Computed values

| Compound | System | Functional | Result |
|---|---|---|---|
| aqueous [CeF(OH)(H2O)5]⁺ | distorted capped trigonal prismatic, doublet | ωB97M-V/SMD//B3LYP-D4 with no outer waters | IAO partial charge of Ce 1.46 e; intrinsic atomic orbital (IAO) partial charge of the F ligand -0.61 e; average net charge per water ligand from IAO population analysis 0.14 e; IAO partial charge of the OH ligand -0.55 e; maximum hydrogen IAO charge 0.428 e; electron spin population at the cerium centre 1.01 |
| Ce(HO2)(OH)(H2O)5⁺ (aq) | distorted dodecahedral, doublet, ligand bound by 1 O and 1 OH, protonated at coordinated O; ligand, in any protonation state: peroxide | ωB97M-V/SMD//B3LYP-D4 with no outer waters | IAO partial charge of Ce 1.32 e; Σq_IAO over the HO2 ligand -0.56 e; average net charge per water ligand from IAO population analysis 0.15 e; IAO partial charge of the OH ligand -0.51 e; maximum hydrogen IAO charge 0.428 e; electron spin population at the cerium centre 1.01 |
| [Ce(C2H6O7P2)(H2O)7]²⁺(aq) | tricapped trigonal prismatic, singlet, ligand bound by 2 phosphoryl O, protonated at alcohol O and phosphoryl O ×2; ligand, in any protonation state: 1-hydroxyethane-1,1-diphosphonate | ωB97M-V/SMD//B3LYP-D4 with no outer waters | IAO partial charge of Ce 1.42 e; intrinsic atomic orbital charge on the 1-hydroxyethane-1,1-diphosphonate ligand -0.84 e; average net charge per water ligand from IAO population analysis 0.20 e; maximum hydrogen IAO charge 0.443 e |
| aqueous [CeF5(OH)]³⁻ ion | octahedral, one unpaired electron | ωB97M-V/SMD//B3LYP-D4 with no outer waters | IAO partial charge of Ce 1.21 e; ⟨q_IAO⟩ of the F ligands -0.71 e; IAO partial charge of the OH ligand -0.68 e; maximum hydrogen IAO charge 0.353 e; electron spin population at the cerium centre 1.02 |
| Ce(HPO4)(H2O)8⁺ (aq) | tricapped trigonal prismatic, doublet, ligand bound by 1 phosphoryl O, protonated at phosphoryl O; ligand, in any protonation state: phosphate | ωB97M-V/SMD//B3LYP-D4 with no outer waters | IAO partial charge of Ce 1.44 e; Σq_IAO over the HPO4 ligand -1.45 e; average net charge per water ligand from IAO population analysis 0.13 e; maximum hydrogen IAO charge 0.427 e; electron spin population at the cerium centre 1.01 |
| Ce(C2H3O2)2(H2O)6⁺ (aq) | capped square antiprismatic, doublet, ligand bound by 3 carboxyl O; ligand, in any protonation state: acetate | ωB97M-V/SMD//B3LYP-D4 with no outer waters | IAO partial charge of Ce 1.43 e; mean intrinsic atomic orbital charge per acetate ligand -0.62 e; average net charge per water ligand from IAO population analysis 0.13 e; maximum hydrogen IAO charge 0.427 e; electron spin population at the cerium centre 1.01 |
| aqueous [Ce(NH2O)(H2O)6]²⁺ | distorted dodecahedral, doublet, ligand bound by 1 O on N and 1 amine N; ligand, in any protonation state: hydroxylamine | ωB97M-V/SMD//B3LYP-D4 with no outer waters | IAO partial charge of Ce 1.42 e; Σq_IAO over the NH2O ligand -0.36 e; average net charge per water ligand from IAO population analysis 0.16 e; maximum hydrogen IAO charge 0.428 e; electron spin population at the cerium centre 1.01 |
| [Ce(HO2)2(H2O)5]²⁺(aq) | distorted tricapped trigonal prismatic, singlet, ligand bound by 2 O and 2 OH, protonated at coordinated O ×2; ligand, in any protonation state: peroxide | ωB97M-V/SMD//B3LYP-D4 with no outer waters | IAO partial charge of Ce 1.38 e; mean intrinsic atomic orbital (IAO) charge per HO2 ligand -0.21 e; average net charge per water ligand from IAO population analysis 0.21 e; maximum hydrogen IAO charge 0.439 e |
| Ce(C2H3O2)(OH)(H2O)5⁺ (aq) | distorted dodecahedral, doublet, ligand bound by 2 carboxyl O; ligand, in any protonation state: acetate | ωB97M-V/SMD//B3LYP-D4 with no outer waters | IAO partial charge of Ce 1.37 e; intrinsic atomic orbital charge on the acetate ligand -0.66 e; average net charge per water ligand from IAO population analysis 0.15 e; IAO partial charge of the OH ligand -0.48 e; maximum hydrogen IAO charge 0.427 e; electron spin population at the cerium centre 1.01 |